{"formula": "NaAgZr₂F₁₁", "sg": "No. 2", "xc": "r2SCAN", "Pugh ratio (K/G)": 1.77, "longitudinal elastic wave velocity (vl) [km s⁻¹]": 3.77, "transverse sound velocity [km s⁻¹]": 2.14, "average speed of sound [km s⁻¹]": 2.38, "Debye temperature [K]": 287, "glass limit of κ_lat [W/(m·K)]": 0.74}
{"formula": "Li₂SeO₃", "sg": "No. 2", "xc": "r2SCAN+rVV10", "Pugh ratio (K/G)": 1.38, "longitudinal elastic wave velocity (vl) [km s⁻¹]": 4.35, "transverse sound velocity [km s⁻¹]": 2.64, "average speed of sound [km s⁻¹]": 2.92, "Debye temperature [K]": 380, "glass limit of κ_lat [W/(m·K)]": 1.0}
{"formula": "La₃NiRh₂Sn₃", "sg": "No. 189", "xc": "r2SCAN", "remark": "metallic, and in good metals electrons carry most of the heat", "Pugh ratio (K/G)": 2.36, "longitudinal elastic wave velocity (vl) [km s⁻¹]": 4.20, "transverse sound velocity [km s⁻¹]": 2.19, "average speed of sound [km s⁻¹]": 2.45, "Debye temperature [K]": 258, "glass limit of κ_lat [W/(m·K)]": 0.60}
{"formula": "Sc₂Fe₂Al", "sg": "No. 71", "xc": "r2SCAN", "remark": "metallic, and in good metals electrons carry most of the heat", "Pugh ratio (K/G)": 2.14, "longitudinal elastic wave velocity (vl) [km s⁻¹]": 5.52, "transverse sound velocity [km s⁻¹]": 2.96, "average speed of sound [km s⁻¹]": 3.31, "Debye temperature [K]": 383, "glass limit of κ_lat [W/(m·K)]": 0.97}
{"formula": "FeNi₆Zn", "sg": "No. 123", "xc": "r2SCAN", "remark": "metallic, and in good metals electrons carry most of the heat", "Pugh ratio (K/G)": 2.13, "longitudinal elastic wave velocity (vl) [km s⁻¹]": 6.02, "transverse sound velocity [km s⁻¹]": 3.23, "average speed of sound [km s⁻¹]": 3.61, "Debye temperature [K]": 484, "glass limit of κ_lat [W/(m·K)]": 1.4}
{"formula": "MnCr₂NbO₈", "sg": "No. 65", "xc": "r2SCAN+U", "Pugh ratio (K/G)": 2.05, "longitudinal elastic wave velocity (vl) [km s⁻¹]": 8.44, "transverse sound velocity [km s⁻¹]": 4.59, "average speed of sound [km s⁻¹]": 5.12, "Debye temperature [K]": 704, "glass limit of κ_lat [W/(m·K)]": 2.1}
{"formula": "Ba2YCr3O7", "sg": "Pmmm", "xc": "r2SCAN+U", "Pugh ratio (K/G)": 1.63, "longitudinal elastic wave velocity (vl) [km s⁻¹]": 6.56, "transverse sound velocity [km s⁻¹]": 3.81, "average speed of sound [km s⁻¹]": 4.22, "Debye temperature [K]": 528, "glass limit of κ_lat [W/(m·K)]": 1.4}
{"formula": "La₂YZrAs₄", "sg": "No. 10", "xc": "r2SCAN+rVV10", "remark": "metallic, and in good metals electrons carry most of the heat", "Pugh ratio (K/G)": 1.60, "longitudinal elastic wave velocity (vl) [km s⁻¹]": 5.09, "transverse sound velocity [km s⁻¹]": 2.97, "average speed of sound [km s⁻¹]": 3.29, "Debye temperature [K]": 334, "glass limit of κ_lat [W/(m·K)]": 0.71}
{"formula": "Ti₃Ta₂Al₃", "sg": "No. 71", "xc": "r2SCAN", "remark": "metallic, and in good metals electrons carry most of the heat", "Pugh ratio (K/G)": 2.51, "longitudinal elastic wave velocity (vl) [km s⁻¹]": 5.38, "transverse sound velocity [km s⁻¹]": 2.74, "average speed of sound [km s⁻¹]": 3.07, "Debye temperature [K]": 358, "glass limit of κ_lat [W/(m·K)]": 0.93}
{"formula": "LaPt₂Cu", "sg": "No. 166", "xc": "r2SCAN", "Pugh ratio (K/G)": 2.74, "longitudinal elastic wave velocity (vl) [km s⁻¹]": 4.09, "transverse sound velocity [km s⁻¹]": 2.03, "average speed of sound [km s⁻¹]": 2.27, "Debye temperature [K]": 256, "glass limit of κ_lat [W/(m·K)]": 0.65}
{"formula": "CaPd2Cu3", "sg": "P6/mmm", "xc": "r2SCAN", "remark": "metallic, and in good metals electrons carry most of the heat", "Pugh ratio (K/G)": 2.31, "longitudinal elastic wave velocity (vl) [km s⁻¹]": 4.86, "transverse sound velocity [km s⁻¹]": 2.55, "average speed of sound [km s⁻¹]": 2.85, "Debye temperature [K]": 338, "glass limit of κ_lat [W/(m·K)]": 0.88}
{"formula": "Mg₄Zr₅", "sg": "No. 139", "xc": "r2SCAN", "remark": "metallic, and in good metals electrons carry most of the heat", "Pugh ratio (K/G)": 1.86, "longitudinal elastic wave velocity (vl) [km s⁻¹]": 4.99, "transverse sound velocity [km s⁻¹]": 2.79, "average speed of sound [km s⁻¹]": 3.11, "Debye temperature [K]": 327, "glass limit of κ_lat [W/(m·K)]": 0.74}